At the r²SCAN+U level, NbCrSr2O6 (Fm-3m, cubic) shows a formation enthalpy of -3.1 eV per atom. At the r²SCANh level, Ta4HfBa3O15 (Pc, monoclinic) shows a formation enthalpy of -3.4 eV per atom. At the r²SCAN level, V5Sb4 (I4/m, tetragonal) shows a formation enthalpy of -0.2 eV per atom. According to r²SCAN+rVV10, MgCN2 (R-3m, rhombohedral) has a formation enthalpy of -0.8 eV per atom. Measurements on it find a formation enthalpy of -252.3 kJ/mol, or -0.6537 eV/atom. At the r²SCAN+rVV10 level, As2Cl (C2/m, monoclinic) shows a formation enthalpy of -0.4 eV per atom. According to r²SCAN+rVV10, sulvanite Cu3NbS4 (P-43m) has a formation enthalpy of -0.7 eV per atom. At the r²SCAN level, Sc2CaO (R-3m, rhombohedral) (without spin polarization) shows a formation enthalpy of -1.4 eV per atom. According to rev-vdW-DF2, LaI4 (P-1, triclinic) has a formation enthalpy of -1.2 eV per atom. At the r²SCAN level, TiYSi (P4/nmm, tetragonal) shows a formation enthalpy of -0.7 eV per atom. At the r²SCAN level, Cu4Ba3Li3N4 (Immm, orthorhombic) shows a formation enthalpy of -0.4 eV per atom. According to r²SCAN, MoW4O12 (I4/mmm, tetragonal) has a formation enthalpy of -2.1 eV per atom. At the r²SCAN level, LiCaAlN2 (P21/c) shows a formation enthalpy of -1.2 eV per atom. At the r²SCAN level, PtK2Te2 (Immm, orthorhombic) shows a formation enthalpy of -1.0 eV per atom. According to r²SCAN+rVV10, Nb3CoS6 (P6322, hexagonal) has a formation enthalpy of -1.2 eV per atom. At the r²SCAN+rVV10 level, LiBrO4 (I-4) shows a formation enthalpy of -0.4 eV per atom. At the r²SCAN level, pyrite-type SiO2 (Pa-3, cubic) shows a formation enthalpy of -2.5 eV per atom. In the lab, SiO2 (quartz α) shows a formation enthalpy of -910.9 kJ/mol. At the r²SCAN level, Mn3As (Cmcm) shows a formation enthalpy of -0.3 eV per atom. At the r²SCAN level, AlFeSi (P4mm, tetragonal) shows a formation enthalpy of -0.2 eV per atom. At the r²SCAN+U level, W2Y2O7 (C2/m, monoclinic) shows a formation enthalpy of -2.9 eV per atom. At the r²SCAN level, CuNbGe (P4/nmm, tetragonal) shows a formation enthalpy of -0.3 eV per atom. According to r²SCAN, A15 V3Ge (Pm-3n, cubic) (without spin polarization) has a formation enthalpy of -0.4 eV per atom. Experimentally, V3Ge (cubic, Pm-3n) has a formation enthalpy of -141.2 kJ/mol (298 K). According to r²SCAN+U, WHgO4 (C2/c, monoclinic) has a formation enthalpy of -1.6 eV per atom. When it is measured, the formation enthalpy is -937 kJ/mol (298 K). According to r²SCAN+rVV10, MnFe2B4 (Immm) (no spin) has a formation enthalpy of -0.1 eV per atom. At the r²SCAN+rVV10 level, RuZnLaSrO6 (Pc, monoclinic) shows a formation enthalpy of -2.5 eV per atom. According to r²SCAN+rVV10, ordered Ba0.5Sr0.5O (R-3m, rhombohedral) has a formation enthalpy of -2.9 eV per atom. According to r²SCAN, CaGe4O9 (C2, monoclinic) has a formation enthalpy of -1.8 eV per atom. At the r²SCAN level, PuTl7 (Fm-3m) shows a formation enthalpy of -0.1 eV per atom. At the r²SCAN level, AlFe8Ta2Ti (P3m1, trigonal) shows a formation enthalpy of -0.1 eV per atom. According to r²SCAN+U, betaII-FeLi2SiO4 has a formation enthalpy of -2.5 eV per atom. According to r²SCAN, Zn2CaN2 (P-3m1, trigonal) has a formation enthalpy of -0.5 eV per atom. According to r²SCAN, Rb2KCO3F (C2, monoclinic) has a formation enthalpy of -2.1 eV per atom. At the r²SCAN level, GaMnSi (I4/mmm, tetragonal) shows a formation enthalpy of -0.1 eV per atom.